When the reaction W(CO)5* → W(CO)4* + CO* (further dissociation; following W(CO)6 → W(CO)5* + CO*; the grafted W is bonded to four Pt of the surface) on unpassivated Pt(111) surface (1.07 nm² cell) is calculated with r2SCAN+rVV10 (remark: its electronic state is in doubt), the Bader net atomic charge on the reacting W atom, transition state is 1.60 e and the Bader net atomic charge on the reacting C atom, transition state is 1.01 e.